compound, space group, case, method, remark, result, experiment
PdNi4, R-3m, -, MEAM (force field), -, bulk modulus 187 GPa, -
rock-salt SnSb, Fm-3m, "Si substituting for Sb, 1 in 16", revPBE, -, density of states within about 0.4 eV of the Fermi level 0.453 states/eV per atom, -
Rb2ClBr, P4/mmm, "(110) surface, 11.6 Å film", PBE0@PBE, -, ionization potential 6.71 eV, -
ordered LiSe₀.₇₅S₀.₂₅, P3m1, -, PET-OMat-S (machine-learned potential), -, formation energy -0.91 eV per atom, -
NbAsO₅, P4/nmm, "Ge_As defect, 1/4 substitution", DFT (LDA), doubtful: it includes the strain energy of another functional's geometry, substitution energy 0.11 eV, -
WAu₃, Fm3̄m, -, DFT-r2SCAN, doubtful: the cell and its end members may not have kept one structure, energy of mixing from Au and W in the Im-3m structure 579.7 meV/atom, -
In₂AlAsN₂, Cm, -, PET-MAD-S 1.6 (machine-learned potential), -, volume 16.9 Å³ per atom, -
Mg₂LaNi(001), Cmcm, 4.1 Å thick film, DFT-r2SCAN, -, density of states within about 0.2 eV of the Fermi level 0.866 states/eV per atom, -
ordered Cd₀.₅Zn₀.₅WO₄, P2, -, DFT-PBE, doubtful: it includes the strain energy of another functional's geometry, formation energy -1.87 eV per atom, -
rutile MnF₂, P4₂/mnm, -, PBEsol+U, -, largest spin moment on one atom 4.675 μB, "ordered moment = 5 μB (rutile, for Mn)"
Al₃Ga₃As₄Sb₂(010), Cm, 12.5 Å thick film, DFT-r2SCAN, -, electron affinity 4.05 eV, -
wurtzite CdO(112̄0), -, 7.3 Å thick film, r2SCAN+D3(BJ), -, electron affinity 5.10 eV, -
ordered PtGe₀.₅Si₀.₅(100), Pmn2₁, 3.6 Å thick film, DFT-PBE, doubtful: it includes the strain energy of another functional's geometry, surface energy 0.97 J/m², -
Cu, -, "film, in (111) orientation,, about 10 Å thick, with nickel in place of the outermost copper", DFT-r2SCAN, doubtful, work function 4.84 eV, -
HfZrO4, P21, "(001) surface, 10.5 Å film", DFT-PBEsol, -, electron affinity 1.47 eV, -
AgP₂(001), P2₁/c, 14.2 Å thick film, PET-OMAD-S (machine-learned potential), -, surface energy 1.07 J/m², -
PtCoGeSi, P4mm, -, DFT-PBEsol, -, calculated band gap 0.00 eV, -
Li₆CuAl, P6̄m2, "Ag_Li defect (site 1 of 2), x_Ag = 5.56%", vdW-DF-C09, -, density of states within about 0.4 eV of the Fermi level 0.365 states/eV per atom, -
ordered Si₀.₅Ge₀.₅(101̄0), R3̄m, "d_slab = 3.4 Å, hydrogen termination", HSE06@PBE, -, calculated band gap 3.07 eV, "Si0.5Ge0.5 (alloy, amorphous): optical gap = 1.43 eV (film, hydrogenated a-Si,Ge:H, about 50 at.% Ge, magnetron sputtered, Tauc plot)"
cubic InN(110), -, 14.1 Å thick film, DFT-PBEsol, -, ionization potential 5.26 eV, -
Mg₂Cu(010), Fddd, 4.5 Å thick film, EAM (force field), -, surface energy 0.65 J/m², -
ordered Mg₀.₇₅Cd₀.₂₅F₂, Cmmm, -, DFT-PBEsol, -, formation energy -3.19 eV per atom, -
beta-Li₂SO₄(100), -, 8.1 Å thick film, DFT (LDA), -, ionization potential 7.46 eV, -
TiNiGe₂(100), Pmn2₁, 9.7 Å thick film, optB88-vdW, -, work function 4.26 eV, -